With r2SCAN+rVV10, we obtain for Zr2MoO7 (P-1) a D$_{calc}$ of 5.35 g/cm³, a decomposition energy ΔE$_{d}$ (compound minus competing phases) of 43 meV atom⁻¹ and a cohesive energy of the solid of 6.87 eV per atom.
With r2SCAN meta-GGA, we obtain for Al1 Er2 In3 La2 (Fmm2) a D$_{calc}$ of 7.44 g/cm³ and a DOS at the Fermi level of 0.565 per eV per atom.
Calculations on MnFeGa2 (I-4m2) with r2SCAN meta-GGA yield a formation energy from the elements of -0.1 eV per atom.
Calculations on Ba2 Se5 Zn3 (I$\bar{4}$m2) with r2SCAN meta-GGA yield a D$_{calc}$ of 5.52 g/cm³, a decomposition energy ΔE$_{d}$ (compound minus competing phases) of 92 meV atom⁻¹ and a cohesive energy of the solid of 3.49 eV per atom.
With r2SCAN meta-GGA, we obtain for NiGe6 (P-3m1) an average volume per atom of 20 Å3/atom.
With r2SCAN meta-GGA, we obtain for C4 Hf1 Zr4 (P6$_{3}$/mmc) a D$_{calc}$ of 7.53 g/cm³, a decomposition energy ΔE$_{d}$ (compound minus competing phases) of 130 meV atom⁻¹, a cohesive energy of the solid of 7.46 eV per atom and a DOS at the Fermi level of 0.27 per eV per atom.
Calculations on Mo1 N5 Y3 (P6$_{3}$mc) with r2SCAN meta-GGA yield a D$_{calc}$ of 5.27 g/cm³, a decomposition energy ΔE$_{d}$ (compound minus competing phases) of 10 meV atom⁻¹ and a cohesive energy of the solid of 6.14 eV per atom.
Calculations on GeSi3 (R-3) with r2SCAN meta-GGA yield an average volume per atom of 19 Å3/atom.
With r2SCAN meta-GGA, we obtain for Ca1 Cr6 Sn1 (P2$_{1}$/m) a D$_{calc}$ of 5.57 g/cm³, a decomposition energy ΔE$_{d}$ (compound minus competing phases) of 63 meV atom⁻¹, a cohesive energy of the solid of 3.41 eV per atom and a DOS at the Fermi level of 0.18 per eV per atom.
With r2SCAN+rVV10, we obtain for C3 Sr1 (C2/m) a formation energy from the elements of -0.1 eV per atom.
With r2SCAN meta-GGA, we obtain for Cr1 Ga1 N1 V1 (Pnma) a K$_{0}$ of 157 GPa.
With r2SCAN meta-GGA, we obtain for Hf2O3 (P-4m2) a total magnetic moment per atom of 0.0 μB per atom.